Calculated properties

r2SCAN+rVV10 predicts that MnS₂ (P2₁/m) has an energy above hull of 0.0 meV/atom, a cohesive energy of 4.00 eV/atom and a density of 3.57 g/cm³. Measurements on MnS2 (Pa-3) find a density of 3.463 g/cm³ (specific gravity relative to water). DFT (r2SCAN) gives Ca₇Cu₁₇O₂₄ (Pm) an electron effective mass of 3.00 m_e. DFT (r2SCAN) gives Sc₂CoSi₂ (C2/m) a mean Bader basin volume (Sc) of 11.3 Å³, a mean Bader basin volume (Co) of 15.5 Å³ and a mean Bader basin volume (Si) of 21.1 Å³. r2SCAN+U gives ZnVF₅ (P2₁/c) a site moments (V) of 1.51 μB.